| Compound | Symmetry | Case | Functional | Remark | Work function [eV] | measured |
|---|---|---|---|---|---|---|
| YZnSn2 | - | (100)-oriented slab, t ≈ 9 Å, outermost Sn atoms replaced with In | DFT-PBEsol | - | 4.09 | - |
| Ta2WMo3N4 | P4mm, no. 99 | (110) surface plane, film thickness 6.4 Å | DFT-PBEsol | - | 3.75 | - |
| ScSbTe | Pnma | (010) surface, 4.0 Å film | DFT-r2SCAN | - | 4.63 | - |
| Hf3Ni2Si4 | C2/m, no. 12 | (010) surface plane, film thickness 7.8 Å | DFT-r2SCAN | - | 4.46 | - |
| AgCrTe2 | R-3m, no. 166 | (11-20) surface plane, film thickness 5.9 Å | MGGAC | - | 5.29 | - |
| Ir3Ni | I4/mmm, no. 139 | (100) surface plane, film thickness 5.6 Å | DFT-r2SCAN | - | 5.39 | - |
| IrPd3 | I4/mmm, no. 139 | (100) surface plane, film thickness 7.8 Å | DFT-HSE06 | - | 5.26 | - |
| Ni4Au2Sn7 | - | (001) film, about 8 Å thick (on the ordered crystal's own axes), with Pb for the outermost Sn | DFT-HSE06 | - | 4.52 | - |
| Sc3PtNi2 | P4/mmm | (110) surface, 9.0 Å film | BEEF-vdW | - | 3.69 | - |
| BaHfAs2 | R-3m, no. 166 | (11-20) surface plane, film thickness 10.0 Å | DFT-PBEsol | - | 3.49 | - |
| HfTaN | P4/nmm, no. 129 | (100) surface plane, film thickness 4.9 Å | vdW-DF-cx | - | 2.90 | - |
| Au2Ga2Sb | P6_3/mmc, no. 194 | (0001) surface plane, film thickness 6.4 Å | MGGAC | - | 4.42 | - |
| D03 Ta3W | Fm-3m, no. 225 | (110) surface plane, film thickness 9.2 Å | HSE12 | - | 4.96 | - |
| AlTiSiN | P63mc | (10-10) surface, 7.4 Å film | DFT (LDA) | doubtful: a label or description may not fit the structure that was computed | 3.82 | - |
| Mn3Fe2Co | - | (010)-oriented slab, approximately 8 Å thick, indexed in the ordered unit cell, with Pt on the outermost Mn sites | DFT-r2SCAN | doubtful | 4.84 | - |
| CoPt4Ni4 | I4/mmm | (100) surface, 15.8 Å film | DFT-HSE06 | - | 4.57 | - |
| YPdNiIn | F-43m, no. 216 | (110) surface plane, film thickness 7.0 Å | DFT-r2SCAN | - | 3.68 | - |
| CaIr2SiGe | I4mm | (100) surface, 6.2 Å film | v2-sregTM | - | 4.38 | - |
| KTiS2 | R3m | (11-20) surface, 3.5 Å film | r²SCAN+D3(BJ) | - | 3.04 | - |
| Sc3HfCu2 | P4/mmm | (110) surface, 9.0 Å film | DFT-HSE06 | - | 3.37 | - |
| L12 TaCo3 | Pm-3m, no. 221 | (311) surface plane, film thickness 5.4 Å | DFT-PBEsol | - | 4.40 | - |
| MgTaPt2 | P4/mmm | (110) surface, 6.1 Å film | r²SCAN+SOC | - | 4.43 | - |
| MnFe3Co | - | (010) film, about 8 Å thick (on the ordered crystal's own axes), with Pt for the outermost Mn | DFT-HSE06 | doubtful | 4.80 | - |
| Ta (tantalum) | P6_3/mmc, no. 194 | (0001) surface plane, film thickness 13.7 Å | DFT-PBEsol | - | 3.37 | Ta (Im-3m): work function = 4 eV (polycrystal, outgassed and annealed at high temperature in high vacuum) |
| Hf3TaRh2 | P4/mmm | (110) surface, 6.9 Å film | optB88-vdW | - | 3.83 | - |
| Nb3MoAl2C2 | P3m1, no. 156 | (11-20) surface plane, film thickness 6.1 Å | DFT-r2SCAN | - | 3.56 | - |
| RbAgInCl6 | C2, no. 5 | (100) surface plane, film thickness 6.9 Å | DFT-HSE06 | - | 7.12 | - |
| RuIr3 | Pm-3m | (111) surface, 6.6 Å film | r²SCAN+SOC | - | 5.25 | - |
| TiVMo2N4 | P3m1 | (11-20) surface, 5.6 Å film | DFT-HSE06 | - | 3.80 | - |
| Cr3CAs | Cmcm | (110) surface, 8.4 Å film | DFT-HSE06 | not the ground state; doubtful | 3.89 | - |
| PdZn5 | Amm2, no. 38 | (010) surface plane, film thickness 8.4 Å | DFT-PBEsol | - | 4.46 | - |
| Ti3W4 | R-3m, no. 166 | (0001) surface plane, film thickness 6.3 Å | DFT-HSE06 | - | 4.37 | - |